Fe2Co4Ni3Pd [P1]; DFT-PBEsol; D_calc: 9.494 g/cc; mean nearest-neighbour (NN) spacing: 2.437 Å; cell length a: 4.314 Å; lattice parameter b: 4.993 Å; unit-cell parameter c: 5.595 Å; average distance between Ni and its 12 nearest neighbours: 2.503 Å